First-principles data

crystal	system	method	mean bond length from Ru to the ligand's alcohol O [Å]	mean bond length from Ru to the ligand's carboxyl O [Å]	mean bond length from Ru to hydroxide [Å]	mean bond length from Ru to water [Å]	number of hydrogen bonds donated to the outer waters	number of hydrogen bonds accepted from the outer waters
[Ru(C6H5O7)(OH)(H2O)2] dissolved in water	octahedral, triplet, ligand bound by 1 alcohol O and 2 carboxyl O, protonated at carboxyl O; ligand, in any protonation state: citrate	B3LYP-D4/C-PCM with 12 explicit outer waters	1.921	1.992	1.948	2.062	5	6